First-principles data

| compound | symmetry | method | result |
|---|---|---|---|
| Rb6Ba4Ni5Ir5O30 | R-3m, no. 166 | r²SCAN | shear modulus 32 GPa; elastic modulus 86 GPa |
| CaScCCl | P63mc | r²SCAN | density 2.80 g/cm³; E_coh per atom 4.90 eV/atom |
| TiWN2 | P63/mmc | r²SCAN | E_form -1.0 eV/atom |
| Ti3AlP4 | Pm, no. 6 | r2SCAN+rVV10 | E_form -1.1 eV/atom |